Task: estimate the DFT-LDA result for Ca4Pb6As6O24BrCl (P-3) (remark: doubtful: it includes the strain energy of another functional's geometry).
Answer: mixing enthalpy with respect to P63/m Ca2Pb3As3O12Cl and P63/m Ca2Pb3As3O12Br 0.144 meV/atom